First-principles data

According to r2SCAN+rVV10, gaseous InFI2 has an E_dim per dimer (negative = bound) of -2.05 eV.